molybdenum(V) fluoride (MoF5) in C2/m, #12
functional: r²SCAN+U+rVV10
effective mass of holes in the [10−1] direction: 4.8 m0

W2MoSe4S2 in P3m1
functional: r²SCAN+rVV10
hole effective mass in the ab plane: 0.88 m0
c-axis hole mass mh,c: 3.2 m0

CoF6Rh in C2, #5
functional: r²SCAN+U
effective mass of holes at an angle of 8° to [101]: 3.8 m0
effective mass of holes in the b direction: 9.9 m0
effective mass of holes at an angle of 5° to [10−1]: 19 m0

AsCs2NaO4 in P21/m, #11
functional: DFT (r2SCAN)
effective mass of holes in the b direction: 3.4 m0
effective mass of holes at an angle of 22° to [101]: 13 m0
effective mass of holes at an angle of 4° to [10−1]: 34 m0

copper indium selenide (CuInSe2) in I-42m, #121
functional: r²SCAN+rVV10
hole effective mass in the ab plane: 4.5 m0
c-axis hole mass mh,c: 1.5 m0
measured: CuInSe2 (chalcopyrite, I-42d): hole mass 0.71 m_e (300 K), hole mass 0.72 m_e (Burstein-Moss shift)

CaNbO7Si2 in C2, #5
functional: DFT (r2SCAN)
hole mass 7° off the ab-plane normal: 9.6 m0
effective mass of holes in the b direction: 33 m0

RbNaUBr6 in P-31c
functional: r²SCAN+U
hole effective mass in the ab plane: 18 m0

CaMg14O16Zn in Pmmm, #47
functional: DFT (r2SCAN)
effective mass of holes in the b direction: 0.85 m0
hole effective mass along the a axis: 0.88 m0

Br3Ca2O2 in C2/m, #12
functional: r²SCAN+rVV10
c-axis hole mass mh,c: 2.1 m0
effective mass of holes in the b direction: 21 m0

MnO8P2Zn2 in P-1, #2
functional: r²SCAN+U
effective mass of holes at an angle of 17° to [01−1]: 4.7 m0
effective mass of holes at an angle of 22° to [101]: 6.2 m0
effective mass of holes at an angle of 14° to [1−1−1]: 10 m0

Cs2KInI4 in P2/m
functional: r²SCAN+rVV10
effective mass of holes at 4° to the a-axis: 1.6 m0
effective mass of holes in the b direction: 2.5 m0
hole mass 4° off the ab-plane normal: 4.1 m0

monoclinic LiO2Y in P21/c, #14
functional: DFT (r2SCAN)
effective mass of holes at an angle of 5° to [101]: 1.2 m0
effective mass of holes in the b direction: 1.4 m0
effective mass of holes at an angle of 4° to [10−1]: 20 m0